First-principles data

At the PBEsol+U+SOC level, ZnBeSeTe [Pmm2] shows a theoretical band gap of 1.33 eV.